First-principles data

We ran LDA on CuW3 (Pm-3n) and found that its E_f is 0.25 eV/atom.

When SnNiIn (F-43m) is calculated with OFR2, the E_f is -0.22 eV/atom.